Relaxed structures from a DFT study of an Al vacancy near the interface of pseudomorphic Al0.25Ga0.75N on GaN(0001)

They can include metastable forms and reference structures, such as a clean host or a free molecule. Learned potentials proposed many of the starting structures, and made any amorphous part.

A periodic cell (Al19Ga140N160, charge +4, net moment 1 μB), relaxed in HSE06:
319
Lattice="12.7344 0 0 0 11.0283 0 0 0 25.7721" pbc="T T T"
N 6.185 6.921 0.219
N 9.553 1.84 0.648
N 3.149 1.825 0.655
N 6.353 1.824 0.7
N 12.719 1.838 0.7
N 4.731 4.527 0.723
N 1.565 4.593 0.711
N 7.945 4.55 0.697
N 11.129 4.595 0.704
N 3.114 7.364 0.741
N 9.518 7.359 0.668
N 12.697 7.351 0.651
N 1.575 10.103 0.705
N 4.736 10.106 0.703
N 7.961 10.111 0.697
N 11.121 10.102 0.694
Ga 7.973 6.386 1.263
Ga 1.566 0.91 1.354
Ga 11.14 0.918 1.354
Ga 4.721 0.962 1.359
Ga 7.978 0.97 1.357
Ga 3.116 3.633 1.371
Ga 6.322 3.643 1.397
Ga 9.582 3.649 1.375
Ga 12.721 3.663 1.367
Ga 4.603 6.348 1.353
Ga 1.524 6.423 1.371
Ga 11.153 6.413 1.368
Ga 3.137 9.194 1.396
Ga 9.547 9.213 1.389
Ga 12.72 9.182 1.351
Ga 6.345 9.516 1.446
N 7.912 6.445 3.19
N 1.574 0.918 3.294
N 4.756 0.919 3.292
N 7.945 0.919 3.288
N 11.121 0.918 3.29
N 3.158 3.67 3.3
N 6.347 3.671 3.306
N 9.531 3.676 3.294
N 12.711 3.675 3.3
N 1.56 6.431 3.302
N 4.755 6.433 3.257
N 11.114 6.435 3.288
N 3.162 9.192 3.316
N 6.348 9.196 3.287
N 9.533 9.189 3.299
N 12.714 9.186 3.289
Ga 7.938 4.598 3.936
Ga 6.34 7.343 3.929
Ga 9.522 7.349 3.936
Ga 3.156 1.836 3.967
Ga 6.35 1.83 3.965
Ga 9.541 1.837 3.965
Ga 12.717 1.837 3.956
Ga 1.565 4.592 3.963
Ga 4.748 4.586 3.957
Ga 11.128 4.594 3.961
Ga 3.151 7.353 3.957
Ga 12.71 7.357 3.965
Ga 1.562 10.114 3.962
Ga 4.729 10.121 3.979
Ga 7.965 10.12 3.976
Ga 11.136 10.113 3.958
N 3.171 1.838 5.898
N 6.354 1.839 5.894
N 9.535 1.841 5.894
N 12.719 1.838 5.893
N 1.576 4.595 5.896
N 4.76 4.599 5.886
N 7.943 4.607 5.869
N 11.127 4.598 5.891
N 9.525 7.35 5.869
N 3.17 7.351 5.888
N 6.352 7.354 5.859
N 12.715 7.354 5.895
N 1.575 10.11 5.896
N 4.762 10.111 5.899
N 7.944 10.111 5.894
N 11.126 10.11 5.891
Ga 11.13 0.921 6.549
Ga 3.167 3.678 6.548
Ga 6.354 3.682 6.541
Ga 9.534 3.682 6.542
Ga 12.719 3.676 6.55
Ga 1.574 6.433 6.547
Ga 4.76 6.436 6.542
Ga 7.941 6.437 6.541
Ga 11.123 6.435 6.543
Ga 6.353 9.188 6.545
Ga 9.539 9.187 6.545
Ga 1.575 0.92 6.55
Ga 4.761 0.924 6.555
Ga 7.946 0.924 6.554
Ga 3.164 9.19 6.55
Ga 12.719 9.192 6.551
N 1.583 0.922 8.489
N 4.768 0.922 8.491
N 7.949 0.921 8.49
N 11.132 0.922 8.488
N 3.176 3.68 8.488
N 6.359 3.681 8.483
N 9.538 3.681 8.482
N 12.723 3.68 8.491
N 1.582 6.437 8.487
N 4.769 6.438 8.481
N 7.947 6.437 8.48
N 11.129 6.437 8.483
N 3.175 9.193 8.49
N 6.359 9.19 8.483
N 9.541 9.19 8.486
N 12.724 9.194 8.489
Ga 3.175 1.842 9.132
Ga 6.359 1.842 9.134
Ga 9.543 1.843 9.13
Ga 12.726 1.84 9.134
Ga 1.584 4.599 9.132
Ga 4.767 4.6 9.132
Ga 7.951 4.601 9.132
Ga 11.131 4.6 9.132
Ga 3.175 7.353 9.133
Ga 6.358 7.354 9.133
Ga 9.54 7.353 9.134
Ga 12.724 7.355 9.13
Ga 1.582 10.113 9.134
Ga 4.769 10.112 9.134
Ga 7.949 10.111 9.133
Ga 11.134 10.113 9.133
N 3.181 1.843 11.078
N 6.364 1.842 11.084
N 9.548 1.845 11.078
N 12.732 1.84 11.083
N 1.592 4.601 11.082
N 4.772 4.602 11.083
N 7.958 4.603 11.083
N 11.136 4.602 11.083
N 3.182 7.353 11.082
N 6.365 7.356 11.08
N 9.546 7.353 11.085
N 12.73 7.356 11.077
N 1.587 10.115 11.083
N 4.777 10.114 11.083
N 7.954 10.114 11.084
N 11.14 10.114 11.083
Ga 1.592 0.924 11.719
Ga 4.771 0.925 11.718
Ga 7.959 0.925 11.717
Ga 11.139 0.925 11.717
Ga 3.181 3.679 11.718
Ga 6.365 3.682 11.709
Ga 9.547 3.68 11.72
Ga 12.733 3.681 11.706
Ga 1.588 6.438 11.717
Ga 4.775 6.439 11.722
Ga 7.954 6.439 11.724
Ga 11.142 6.439 11.72
Ga 3.181 9.194 11.707
Ga 6.364 9.192 11.722
Ga 9.548 9.194 11.709
Ga 12.733 9.192 11.717
N 1.626 0.942 13.68
N 4.748 0.942 13.681
N 7.992 0.942 13.679
N 11.117 0.943 13.678
N 3.187 3.648 13.68
N 9.552 3.649 13.685
N 0.005 3.682 13.656
N 6.371 3.684 13.662
N 1.566 6.456 13.679
N 4.811 6.457 13.687
N 7.932 6.456 13.691
N 11.175 6.458 13.686
N 0.005 9.161 13.679
N 3.187 9.195 13.656
N 6.37 9.159 13.687
N 9.554 9.194 13.662
Ga 0.005 1.846 14.282
Al 3.186 1.845 14.272
Ga 6.37 1.845 14.282
Al 9.556 1.843 14.268
Ga 1.595 4.601 14.285
Ga 4.778 4.6 14.284
Ga 7.96 4.6 14.29
Ga 11.151 4.599 14.281
Al 0.008 7.359 14.271
Ga 3.186 7.36 14.283
Al 6.371 7.358 14.28
Ga 9.556 7.359 14.289
Ga 1.598 10.115 14.284
Ga 4.774 10.115 14.283
Ga 7.964 10.116 14.281
Ga 11.149 10.116 14.28
N 3.19 1.848 16.176
N 9.562 1.843 16.172
N 0.011 1.88 16.249
N 6.374 1.88 16.25
N 11.186 4.583 16.249
N 0.016 7.36 16.176
N 6.379 7.357 16.197
N 7.998 10.102 16.25
N 11.127 10.1 16.246
N 1.573 4.587 16.254
N 4.811 4.585 16.253
N 7.937 4.587 16.274
N 3.193 7.394 16.251
N 9.56 7.391 16.271
N 1.633 10.098 16.252
N 4.75 10.099 16.252
Ga 1.608 0.928 16.832
Ga 4.773 0.932 16.828
Ga 7.974 0.935 16.825
Ga 11.15 0.93 16.828
Al 0.015 3.681 16.829
Ga 3.19 3.675 16.837
Al 6.365 3.678 16.828
Ga 9.571 3.669 16.82
Ga 1.6 6.444 16.838
Ga 4.781 6.439 16.828
Ga 7.963 6.444 16.836
Ga 11.174 6.439 16.821
Ga 0.014 9.19 16.832
Al 3.19 9.194 16.834
Ga 6.374 9.202 16.823
Al 9.565 9.208 16.817
N 0.018 3.684 18.736
N 6.363 3.677 18.743
N 3.195 9.186 18.745
N 9.573 9.214 18.726
N 1.638 0.943 18.806
N 4.749 0.949 18.803
N 11.129 0.947 18.802
N 8.004 0.954 18.801
N 9.576 3.639 18.801
N 3.199 3.651 18.817
N 1.587 6.46 18.819
N 4.815 6.455 18.811
N 11.211 6.455 18.803
N 0.018 9.159 18.807
N 6.378 9.177 18.804
N 7.945 6.46 18.89
Ga 7.967 4.541 19.326
Al 6.341 7.389 19.341
Ga 9.623 7.396 19.319
Al 3.191 1.848 19.388
Ga 6.372 1.839 19.382
Al 9.572 1.837 19.381
Ga 0.019 1.853 19.383
Ga 1.599 4.599 19.39
Ga 4.785 4.603 19.398
Ga 11.174 4.594 19.378
Al 0.035 7.363 19.391
Ga 3.202 7.363 19.407
Ga 1.613 10.114 19.389
Ga 4.766 10.124 19.374
Ga 7.984 10.127 19.363
Ga 11.167 10.123 19.38
N 9.568 1.847 21.288
N 3.193 1.851 21.293
N 0.036 7.357 21.299
N 6.377 7.385 21.294
N 8.021 10.107 21.341
N 0.017 1.884 21.358
N 6.378 1.879 21.364
N 1.573 4.586 21.368
N 4.827 4.603 21.403
N 7.94 4.567 21.372
N 11.19 4.584 21.361
Ga 7.991 6.443 21.441
N 3.243 7.379 21.417
N 9.597 7.407 21.361
N 1.646 10.091 21.367
N 4.747 10.102 21.35
N 11.133 10.097 21.358
Ga 1.609 0.926 21.943
Ga 4.767 0.932 21.935
Ga 7.983 0.938 21.933
Ga 11.162 0.931 21.93
Ga 3.184 3.674 21.943
Al 6.367 3.669 21.942
Ga 9.585 3.667 21.924
Ga 11.196 6.434 21.923
Ga 0.024 9.191 21.944
Ga 6.386 9.227 21.88
Al 9.573 9.218 21.924
Al 0.019 3.679 21.951
Ga 1.62 6.436 21.955
Ga 4.847 6.448 21.982
Al 3.2 9.195 21.96
N 9.563 9.217 23.84
N 6.372 9.476 23.814
N 1.621 0.936 23.913
N 11.132 0.95 23.902
N 4.715 0.955 23.912
N 8.015 0.968 23.915
N 3.171 3.64 23.916
N 6.347 3.648 23.855
N 9.572 3.64 23.905
N 0.002 3.687 23.857
N 11.217 6.447 23.903
N 1.613 6.45 23.929
N 0.009 9.145 23.919
N 3.19 9.18 23.872
N 4.946 6.477 24.105
Al 3.153 1.836 24.53
Ga 6.345 1.77 24.522
Al 9.595 1.812 24.526
Ga 0.016 1.855 24.523
Ga 1.582 4.594 24.537
Ga 11.17 4.589 24.54
Al 0.07 7.356 24.531
Ga 1.591 10.117 24.528
Ga 4.709 10.144 24.532
Ga 8.016 10.154 24.532
Ga 11.2 10.159 24.521
Ga 7.946 4.213 24.628
Ga 4.75 4.465 24.582
Ga 3.164 7.397 24.597
Ga 9.897 7.559 24.616
N 6.147 6.738 24.742

A periodic cell (Al19Ga140N160, charge +4, net moment 1 μB), relaxed in HSE06:
319
Lattice="12.7344 0 0 0 11.0283 0 0 0 25.7721" pbc="T T T"
N 6.219 7.444 0.318
N 9.531 1.844 0.65
N 3.17 1.862 0.658
N 6.354 1.857 0.704
N 12.718 1.851 0.701
N 1.579 4.609 0.707
N 4.773 4.617 0.719
N 7.942 4.602 0.68
N 11.133 4.598 0.703
N 3.138 7.389 0.713
N 9.535 7.367 0.677
N 12.709 7.361 0.65
N 1.564 10.129 0.705
N 4.724 10.142 0.713
N 7.938 10.109 0.717
N 11.115 10.112 0.697
Ga 4.692 6.444 1.32
Ga 7.954 6.438 1.252
Ga 6.316 9.262 1.321
Ga 1.579 0.941 1.353
Ga 7.95 0.943 1.359
Ga 11.134 0.932 1.355
Ga 4.739 0.959 1.367
Ga 0 3.676 1.368
Ga 3.155 3.68 1.359
Ga 6.329 3.675 1.395
Ga 9.579 3.659 1.374
Ga 1.552 6.44 1.363
Ga 11.165 6.417 1.375
Ga 3.135 9.222 1.389
Ga 9.537 9.229 1.392
Ga 12.717 9.197 1.355
N 4.769 6.459 3.243
N 7.914 6.461 3.183
N 6.343 9.187 3.242
N 1.58 0.936 3.291
N 4.76 0.935 3.295
N 7.943 0.928 3.288
N 11.123 0.931 3.289
N 3.172 3.691 3.291
N 6.353 3.688 3.301
N 9.533 3.687 3.29
N 12.719 3.688 3.299
N 1.57 6.447 3.294
N 11.122 6.444 3.291
N 3.161 9.207 3.307
N 9.533 9.2 3.3
N 12.715 9.199 3.29
Ga 4.756 4.614 3.944
Ga 7.942 4.615 3.931
Ga 3.163 7.368 3.946
Ga 6.344 7.367 3.935
Ga 9.525 7.361 3.93
Ga 4.753 10.123 3.947
Ga 7.936 10.118 3.943
Ga 6.353 1.844 3.961
Ga 9.536 1.843 3.96
Ga 12.721 1.849 3.953
Ga 3.166 1.853 3.96
Ga 1.577 4.606 3.956
Ga 11.133 4.602 3.959
Ga 12.718 7.369 3.961
Ga 1.568 10.129 3.958
Ga 11.133 10.124 3.957
N 3.173 1.849 5.894
N 9.536 1.848 5.891
N 12.721 1.847 5.891
N 6.357 1.85 5.891
N 1.58 4.605 5.891
N 4.764 4.612 5.878
N 7.947 4.616 5.866
N 11.129 4.604 5.89
N 3.174 7.36 5.881
N 6.357 7.361 5.866
N 9.529 7.356 5.866
N 12.719 7.362 5.893
N 1.577 10.12 5.893
N 4.767 10.118 5.881
N 7.94 10.117 5.877
N 11.127 10.118 5.891
Ga 1.579 0.93 6.545
Ga 4.764 0.928 6.543
Ga 7.946 0.927 6.543
Ga 11.131 0.929 6.545
Ga 3.173 3.688 6.542
Ga 6.356 3.691 6.535
Ga 9.536 3.688 6.538
Ga 12.723 3.684 6.545
Ga 1.58 6.442 6.542
Ga 4.764 6.445 6.539
Ga 7.944 6.444 6.54
Ga 11.126 6.442 6.539
Ga 3.172 9.2 6.539
Ga 6.354 9.198 6.539
Ga 9.535 9.197 6.534
Ga 12.721 9.201 6.546
N 1.584 0.927 8.487
N 4.769 0.925 8.485
N 7.95 0.923 8.485
N 11.134 0.926 8.487
N 3.179 3.685 8.484
N 6.361 3.686 8.481
N 9.539 3.685 8.482
N 12.726 3.684 8.49
N 1.585 6.441 8.484
N 4.77 6.442 8.481
N 7.949 6.441 8.481
N 11.131 6.441 8.482
N 3.177 9.197 8.484
N 6.359 9.195 8.481
N 9.54 9.195 8.481
N 12.725 9.198 8.488
Ga 3.177 1.846 9.126
Ga 6.36 1.845 9.127
Ga 9.542 1.846 9.126
Ga 12.727 1.843 9.131
Ga 1.587 4.603 9.128
Ga 4.769 4.604 9.129
Ga 7.952 4.604 9.131
Ga 11.132 4.603 9.129
Ga 3.177 7.358 9.129
Ga 6.36 7.359 9.13
Ga 9.542 7.358 9.13
Ga 12.726 7.359 9.126
Ga 1.584 10.117 9.129
Ga 4.769 10.116 9.129
Ga 7.95 10.115 9.129
Ga 11.134 10.116 9.129
N 3.182 1.843 11.076
N 6.364 1.842 11.081
N 9.547 1.844 11.077
N 12.731 1.839 11.083
N 1.592 4.601 11.081
N 4.772 4.602 11.084
N 7.958 4.602 11.085
N 11.136 4.601 11.084
N 3.183 7.354 11.082
N 6.365 7.356 11.081
N 9.546 7.353 11.085
N 12.731 7.356 11.077
N 1.587 10.115 11.081
N 4.776 10.114 11.083
N 7.953 10.114 11.084
N 11.14 10.114 11.082
Ga 1.592 0.924 11.717
Ga 4.771 0.925 11.716
Ga 7.957 0.925 11.715
Ga 11.138 0.924 11.715
Ga 3.181 3.678 11.716
Ga 6.365 3.68 11.708
Ga 9.547 3.678 11.719
Ga 12.733 3.68 11.704
Ga 1.588 6.438 11.715
Ga 4.775 6.439 11.72
Ga 7.954 6.438 11.722
Ga 11.142 6.439 11.718
Ga 3.181 9.195 11.705
Ga 6.364 9.191 11.72
Ga 9.548 9.194 11.708
Ga 12.732 9.192 11.715
N 1.625 0.938 13.683
N 4.747 0.938 13.683
N 7.989 0.938 13.681
N 11.114 0.938 13.681
N 3.186 3.643 13.682
N 9.55 3.643 13.688
N 0.004 3.678 13.657
N 6.37 3.677 13.666
N 1.565 6.452 13.681
N 4.809 6.453 13.689
N 7.931 6.451 13.695
N 11.174 6.454 13.688
N 0.003 9.158 13.681
N 3.185 9.193 13.658
N 6.367 9.155 13.69
N 9.552 9.19 13.664
Ga 0.004 1.841 14.282
Al 3.186 1.84 14.274
Ga 6.368 1.838 14.286
Al 9.553 1.835 14.271
Ga 1.595 4.596 14.284
Ga 4.776 4.594 14.283
Ga 7.959 4.594 14.29
Ga 11.149 4.594 14.279
Al 0.007 7.355 14.27
Ga 3.184 7.358 14.283
Al 6.37 7.353 14.281
Ga 9.554 7.355 14.289
Ga 1.596 10.111 14.285
Ga 4.772 10.112 14.284
Ga 7.962 10.112 14.282
Ga 11.146 10.111 14.282
N 3.191 1.84 16.183
N 9.555 1.83 16.179
N 6.377 7.349 16.203
N 0.013 7.353 16.177
N 0.007 1.871 16.252
N 6.371 1.868 16.26
N 1.572 4.579 16.256
N 4.809 4.576 16.255
N 7.935 4.575 16.28
N 11.183 4.574 16.251
N 3.19 7.39 16.254
N 9.558 7.385 16.278
N 1.63 10.092 16.257
N 4.747 10.092 16.256
N 7.993 10.093 16.254
N 11.12 10.091 16.253
Ga 1.605 0.923 16.836
Ga 4.769 0.921 16.84
Ga 7.97 0.921 16.838
Ga 11.147 0.921 16.832
Al 0.014 3.672 16.831
Ga 3.189 3.667 16.84
Al 6.361 3.668 16.83
Ga 9.571 3.656 16.82
Ga 1.597 6.436 16.836
Ga 4.776 6.431 16.824
Ga 7.963 6.433 16.833
Ga 11.173 6.43 16.819
Ga 0.009 9.183 16.833
Al 3.188 9.191 16.84
Ga 6.369 9.196 16.824
Al 9.557 9.202 16.826
N 0.018 3.674 18.738
N 6.356 3.662 18.748
N 9.555 9.208 18.743
N 1.637 0.94 18.812
N 4.746 0.93 18.825
N 7.994 0.926 18.824
N 11.124 0.934 18.809
N 3.201 3.642 18.824
N 9.577 3.615 18.804
N 1.581 6.45 18.817
N 4.806 6.447 18.807
N 11.21 6.441 18.802
N 0.01 9.151 18.81
N 3.193 9.187 18.756
N 6.368 9.162 18.807
N 7.947 6.442 18.897
Ga 7.968 4.515 19.318
Al 6.338 7.372 19.325
Ga 9.628 7.386 19.316
Ga 0.014 1.844 19.388
Al 3.19 1.841 19.402
Ga 6.367 1.827 19.396
Al 9.564 1.813 19.392
Ga 1.599 4.589 19.393
Ga 4.783 4.6 19.402
Ga 11.172 4.579 19.379
Al 0.031 7.354 19.39
Ga 3.192 7.36 19.399
Ga 1.604 10.112 19.39
Ga 4.77 10.106 19.4
Ga 7.96 10.1 19.398
Ga 11.158 10.112 19.387
N 3.2 1.85 21.31
N 9.548 1.811 21.302
N 6.383 7.348 21.264
N 0.028 7.35 21.297
N 0.008 1.875 21.363
N 6.373 1.873 21.379
N 7.949 4.54 21.362
N 1.579 4.577 21.371
N 4.833 4.619 21.419
N 11.188 4.566 21.362
Ga 8 6.412 21.39
N 3.224 7.39 21.403
N 9.597 7.389 21.358
N 1.63 10.098 21.366
N 4.764 10.071 21.406
N 7.964 10.053 21.416
N 11.111 10.081 21.366
Ga 11.155 0.915 21.938
Ga 9.586 3.638 21.925
Al 6.372 3.669 21.947
Ga 1.612 6.43 21.948
Ga 11.194 6.417 21.924
Ga 0.011 9.184 21.946
Al 9.558 9.189 21.941
Ga 1.606 0.932 21.954
Ga 4.771 0.92 21.95
Ga 7.96 0.903 21.957
Al 0.023 3.67 21.955
Ga 3.199 3.681 21.963
Ga 4.832 6.48 21.957
Ga 6.352 9.125 21.956
Al 3.174 9.2 21.964
N 4.736 0.918 23.92
N 7.963 0.858 23.936
N 11.126 0.934 23.907
N 1.635 0.97 23.92
N 9.584 3.587 23.903
N 0.021 3.688 23.858
N 3.247 3.7 23.934
N 6.371 3.673 23.857
N 11.226 6.427 23.901
N 1.612 6.453 23.918
N 12.728 9.147 23.919
N 3.141 9.217 23.863
N 9.535 9.179 23.85
N 5.016 6.717 24.081
N 6.238 8.854 24.08
Ga 6.339 1.77 24.544
Al 9.569 1.753 24.536
Ga 0.013 1.86 24.53
Al 3.186 1.87 24.541
Ga 1.608 4.598 24.539
Ga 11.181 4.567 24.544
Al 0.072 7.356 24.534
Ga 11.181 10.148 24.531
Ga 1.564 10.151 24.536
Ga 7.98 4.179 24.639
Ga 4.837 4.616 24.586
Ga 3.135 7.439 24.57
Ga 9.923 7.538 24.633
Ga 7.96 10.031 24.584
Ga 4.66 10.126 24.571
N 5.988 7.578 24.69

A periodic cell (Al19Ga140N160, charge +3), relaxed in HSE06:
319
Lattice="12.7344 0 0 0 11.0283 0 0 0 25.7721" pbc="T T T"
N 6.192 6.887 0.234
N 3.144 1.827 0.66
N 6.353 1.823 0.7
N 9.557 1.842 0.653
N 12.719 1.84 0.704
N 4.726 4.521 0.729
N 7.948 4.54 0.7
N 1.563 4.596 0.715
N 11.129 4.597 0.708
N 3.114 7.366 0.742
N 9.515 7.358 0.667
N 12.697 7.353 0.654
N 1.574 10.104 0.707
N 4.733 10.112 0.699
N 7.963 10.119 0.696
N 11.123 10.103 0.697
Ga 7.961 6.382 1.249
Ga 1.566 0.91 1.35
Ga 11.139 0.918 1.35
Ga 4.721 0.952 1.344
Ga 7.977 0.962 1.343
Ga 4.603 6.347 1.348
Ga 12.72 9.186 1.345
Ga 3.115 3.631 1.369
Ga 6.321 3.637 1.391
Ga 9.58 3.647 1.371
Ga 12.72 3.666 1.364
Ga 1.526 6.427 1.365
Ga 11.148 6.417 1.362
Ga 3.147 9.201 1.382
Ga 9.537 9.219 1.375
Ga 6.345 9.509 1.417
N 7.912 6.444 3.186
N 1.573 0.919 3.295
N 4.755 0.921 3.289
N 7.946 0.921 3.285
N 11.122 0.919 3.291
N 3.156 3.67 3.303
N 6.346 3.671 3.306
N 9.531 3.677 3.295
N 12.711 3.676 3.302
N 1.56 6.432 3.302
N 4.754 6.432 3.257
N 11.114 6.436 3.287
N 3.162 9.193 3.312
N 6.348 9.194 3.275
N 9.533 9.189 3.295
N 12.714 9.186 3.289
Ga 4.748 4.586 3.95
Ga 7.937 4.6 3.928
Ga 6.34 7.345 3.918
Ga 9.519 7.35 3.925
Ga 3.151 7.355 3.949
Ga 3.158 1.834 3.96
Ga 6.35 1.829 3.955
Ga 9.538 1.837 3.958
Ga 12.717 1.837 3.951
Ga 1.565 4.594 3.959
Ga 11.127 4.595 3.955
Ga 12.709 7.358 3.958
Ga 1.564 10.113 3.954
Ga 4.733 10.12 3.965
Ga 7.961 10.12 3.961
Ga 11.133 10.112 3.95
N 3.17 1.838 5.896
N 6.354 1.839 5.89
N 9.535 1.841 5.892
N 12.718 1.839 5.892
N 1.575 4.596 5.896
N 4.759 4.6 5.884
N 7.943 4.607 5.867
N 11.126 4.598 5.89
N 3.169 7.352 5.885
N 6.351 7.355 5.855
N 9.525 7.35 5.865
N 12.714 7.355 5.893
N 1.575 10.111 5.893
N 4.763 10.111 5.892
N 7.943 10.111 5.887
N 11.126 10.11 5.888
Ga 1.575 0.921 6.544
Ga 4.762 0.923 6.547
Ga 7.945 0.923 6.545
Ga 11.129 0.921 6.543
Ga 3.167 3.678 6.542
Ga 6.354 3.682 6.534
Ga 9.534 3.683 6.535
Ga 12.718 3.677 6.545
Ga 1.574 6.434 6.541
Ga 4.76 6.436 6.534
Ga 7.94 6.437 6.534
Ga 11.121 6.436 6.536
Ga 3.166 9.191 6.542
Ga 6.353 9.189 6.536
Ga 9.537 9.188 6.536
Ga 12.718 9.193 6.544
N 1.582 0.923 8.487
N 4.768 0.922 8.487
N 7.949 0.921 8.485
N 11.132 0.922 8.485
N 3.176 3.681 8.485
N 6.359 3.681 8.479
N 9.538 3.682 8.479
N 12.723 3.68 8.489
N 1.582 6.438 8.484
N 4.768 6.438 8.477
N 7.947 6.438 8.475
N 11.129 6.438 8.48
N 3.175 9.193 8.486
N 6.358 9.191 8.478
N 9.54 9.191 8.481
N 12.724 9.194 8.486
Ga 3.175 1.842 9.128
Ga 6.359 1.843 9.129
Ga 9.542 1.844 9.126
Ga 12.725 1.84 9.13
Ga 1.584 4.6 9.129
Ga 4.767 4.601 9.127
Ga 7.95 4.601 9.128
Ga 11.13 4.601 9.128
Ga 3.175 7.354 9.128
Ga 6.358 7.355 9.127
Ga 9.54 7.354 9.129
Ga 12.724 7.356 9.126
Ga 1.582 10.114 9.13
Ga 4.769 10.112 9.128
Ga 7.949 10.112 9.128
Ga 11.133 10.113 9.129
N 3.181 1.844 11.075
N 6.364 1.843 11.079
N 9.547 1.845 11.074
N 12.731 1.841 11.081
N 1.591 4.602 11.079
N 4.771 4.603 11.079
N 7.958 4.604 11.079
N 11.136 4.603 11.081
N 3.182 7.354 11.079
N 6.365 7.357 11.075
N 9.546 7.354 11.08
N 12.73 7.356 11.074
N 1.587 10.115 11.079
N 4.776 10.115 11.079
N 7.953 10.115 11.079
N 11.14 10.115 11.08
Ga 1.592 0.925 11.718
Ga 4.771 0.926 11.716
Ga 7.958 0.926 11.715
Ga 11.138 0.926 11.716
Ga 3.181 3.68 11.717
Ga 6.365 3.683 11.708
Ga 9.547 3.681 11.718
Ga 12.732 3.682 11.705
Ga 1.588 6.439 11.716
Ga 4.775 6.44 11.72
Ga 7.954 6.44 11.721
Ga 11.142 6.44 11.719
Ga 3.181 9.195 11.705
Ga 6.364 9.193 11.719
Ga 9.548 9.195 11.707
Ga 12.732 9.193 11.716
N 1.626 0.943 13.678
N 4.748 0.943 13.677
N 7.992 0.944 13.676
N 11.116 0.943 13.676
N 3.187 3.649 13.678
N 0.004 3.683 13.655
N 6.371 3.685 13.659
N 9.552 3.65 13.683
N 1.566 6.457 13.677
N 4.81 6.458 13.682
N 7.932 6.457 13.687
N 11.175 6.459 13.683
N 0.005 9.162 13.677
N 3.186 9.196 13.653
N 6.37 9.16 13.682
N 9.554 9.195 13.658
Ga 0.005 1.846 14.285
Al 3.187 1.846 14.274
Ga 6.37 1.846 14.284
Al 9.555 1.843 14.27
Ga 1.596 4.602 14.288
Ga 4.778 4.601 14.287
Ga 7.96 4.601 14.293
Ga 11.15 4.6 14.284
Al 0.008 7.36 14.273
Ga 3.187 7.362 14.286
Al 6.371 7.359 14.28
Ga 9.555 7.36 14.291
Ga 1.598 10.115 14.287
Ga 4.774 10.116 14.285
Ga 7.964 10.117 14.282
Ga 11.148 10.116 14.283
N 3.191 1.849 16.175
N 9.561 1.845 16.171
N 0.011 1.881 16.248
N 6.374 1.881 16.248
N 11.185 4.584 16.25
N 0.016 7.36 16.176
N 3.194 7.395 16.249
N 6.379 7.359 16.19
N 4.75 10.1 16.247
N 7.999 10.103 16.245
N 11.126 10.1 16.246
N 1.573 4.588 16.254
N 4.812 4.586 16.252
N 7.936 4.588 16.271
N 9.56 7.392 16.267
N 1.634 10.098 16.25
Ga 1.609 0.929 16.838
Ga 4.774 0.931 16.836
Ga 7.973 0.934 16.833
Ga 11.149 0.931 16.834
Al 0.015 3.682 16.835
Ga 3.192 3.676 16.844
Al 6.366 3.679 16.834
Ga 9.569 3.671 16.827
Ga 1.601 6.446 16.845
Ga 4.784 6.442 16.836
Ga 7.961 6.447 16.844
Ga 11.173 6.442 16.828
Ga 0.014 9.191 16.838
Al 3.192 9.195 16.841
Ga 6.374 9.202 16.829
Al 9.563 9.209 16.824
N 0.018 3.686 18.737
N 6.364 3.678 18.745
N 3.197 9.187 18.745
N 9.571 9.214 18.727
N 1.639 0.944 18.807
N 4.751 0.947 18.802
N 11.128 0.948 18.803
N 8.003 0.952 18.8
N 9.573 3.641 18.803
N 3.2 3.652 18.818
N 1.588 6.462 18.82
N 4.817 6.458 18.81
N 11.21 6.457 18.805
N 0.018 9.16 18.808
N 6.378 9.178 18.794
N 7.944 6.463 18.877
Ga 7.965 4.55 19.339
Ga 9.617 7.397 19.331
Al 3.195 1.847 19.396
Ga 6.372 1.838 19.394
Al 9.567 1.836 19.389
Ga 0.019 1.853 19.39
Ga 1.601 4.601 19.399
Ga 4.788 4.607 19.409
Ga 11.173 4.595 19.386
Al 0.035 7.365 19.398
Ga 3.207 7.366 19.419
Al 6.343 7.396 19.36
Ga 1.617 10.114 19.397
Ga 4.774 10.121 19.397
Ga 7.977 10.123 19.387
Ga 11.164 10.123 19.388
N 9.566 1.85 21.291
N 3.195 1.853 21.295
N 0.037 7.359 21.303
N 6.377 7.393 21.291
N 8.021 10.106 21.342
N 0.017 1.887 21.36
N 6.378 1.879 21.366
N 1.573 4.589 21.371
N 4.827 4.605 21.406
N 7.94 4.573 21.377
N 11.19 4.586 21.364
N 3.246 7.379 21.421
N 9.595 7.407 21.365
N 1.647 10.091 21.369
N 4.748 10.101 21.35
N 11.135 10.099 21.36
Ga 7.979 6.454 21.476
Ga 1.612 0.927 21.949
Ga 11.159 0.934 21.936
Al 6.366 3.666 21.948
Ga 9.582 3.667 21.932
Ga 11.195 6.437 21.93
Al 9.567 9.224 21.934
Ga 4.769 0.922 21.954
Ga 7.981 0.928 21.953
Al 0.019 3.681 21.957
Ga 3.187 3.674 21.951
Ga 1.624 6.44 21.964
Ga 4.862 6.456 21.998
Ga 0.025 9.194 21.953
Al 3.21 9.199 21.97
Ga 6.386 9.238 22.006
N 9.568 9.231 23.842
N 1.619 0.94 23.916
N 4.704 0.963 23.919
N 8.026 0.978 23.922
N 11.134 0.957 23.905
N 3.164 3.642 23.921
N 6.345 3.644 23.857
N 9.573 3.649 23.91
N 0.001 3.693 23.861
N 1.617 6.457 23.935
N 11.215 6.454 23.908
N 0.012 9.152 23.924
N 3.196 9.188 23.875
N 6.376 9.325 23.875
N 4.948 6.454 24.119
Al 3.158 1.831 24.531
Ga 6.346 1.753 24.513
Al 9.589 1.811 24.527
Ga 0.016 1.857 24.524
Ga 1.583 4.6 24.538
Ga 11.168 4.596 24.541
Al 0.071 7.364 24.532
Ga 1.609 10.118 24.527
Ga 4.802 10.104 24.491
Ga 7.929 10.115 24.495
Ga 11.189 10.162 24.519
Ga 7.938 4.217 24.626
Ga 4.749 4.461 24.582
Ga 3.185 7.407 24.592
Ga 9.885 7.572 24.61
N 6.16 6.688 24.76
